Task: estimate the r²SCAN result for Cd5(BO3)3F (Cm).
Answer: minimum B–O interatomic distance 1.37 Å, minimum Cd–O interatomic distance 2.20 Å and minimum Cd–F interatomic distance 2.30 Å

Q: What does r²SCAN give for Y3IrPd2Sn3 (P-62m)?
A: The minimum Ir–Sn interatomic distance is 2.77 Å, the minimum Pd–Sn interatomic distance is 2.83 Å and the minimum Y–Ir interatomic distance is 3.01 Å.

Q: What does r2SCAN+rVV10 give for Rb2CeSc2Se6 (C2/m)?
A: The minimum Sc–Se interatomic distance is 2.73 Å, the minimum Ce–Se interatomic distance is 2.84 Å and the minimum Rb–Se interatomic distance is 3.38 Å.

Task: estimate the r²SCAN result for La2ZnScSe5 (Cmc21).
Answer: minimum Zn–Se interatomic distance 2.39 Å, minimum Sc–Se interatomic distance 2.71 Å and minimum La–Se interatomic distance 3.05 Å

Q: What does r²SCAN give for NaCrVSe4 (Pm)?
A: The minimum V–Se interatomic distance is 2.42 Å, the minimum Cr–Se interatomic distance is 2.51 Å and the minimum Na–Se interatomic distance is 2.91 Å.

Q: What does r²SCAN give for Mg4NiPd2 (R-3m)?
A: The minimum Mg–Pd interatomic distance is 2.62 Å and the minimum Mg–Ni interatomic distance is 2.69 Å.

Q: What does r²SCAN give for FeRuIr2 (Pmmm)?
A: The shortest Ir–Ir distance is 2.65 Å, the minimum Fe–Ir interatomic distance is 2.66 Å and the minimum Ru–Ir interatomic distance is 2.68 Å.

Q: What does r²SCAN give for Zn2In2Sn (P2/m)?
A: The shortest Zn–Zn distance is 2.47 Å, the minimum Zn–Sn interatomic distance is 2.69 Å and the minimum Zn–In interatomic distance is 3.03 Å.

Q: What does r²SCAN give for GaNbF6 (P312)?
A: The minimum Nb–F interatomic distance is 1.91 Å and the minimum Ga–F interatomic distance is 2.60 Å.

Q: What does r²SCAN give for Sc4PdAl12 (Im-3m)?
A: The minimum Pd–Al interatomic distance is 2.44 Å, the shortest Al–Al distance is 2.73 Å and the minimum Sc–Al interatomic distance is 2.96 Å.

Q: What does r²SCAN give for Ti3AlC (Cmcm)?
A: The minimum Ti–C interatomic distance is 2.10 Å and the minimum Ti–Al interatomic distance is 2.74 Å.

Task: estimate the r2SCAN+U result for Ba3CoMn2O9 (C2/m).
Answer: minimum Co–O interatomic distance 1.86 Å, minimum Mn–O interatomic distance 1.90 Å and minimum Ba–O interatomic distance 2.83 Å

Q: What does r²SCAN give for Bi2ZnRhO6 (R3)?
A: The minimum Rh–O interatomic distance is 2.01 Å, the minimum Zn–O interatomic distance is 2.02 Å and the minimum Bi–O interatomic distance is 2.30 Å.

Task: estimate the r2SCAN+rVV10 result for La4YTe5 (I4/m).
Answer: minimum Y–Te interatomic distance 3.08 Å and minimum La–Te interatomic distance 3.21 Å

Q: What does r²SCAN give for CaAu2Ga5 (C2/m)?
A: The minimum Au–Ga interatomic distance is 2.55 Å and the minimum Ca–Au interatomic distance is 3.15 Å.

Q: What does r2SCAN+rVV10 give for cubic caesium antimonide?
A: The shortest Cs–Cs distance is 3.93 Å and the minimum Cs–Sb interatomic distance is 3.93 Å.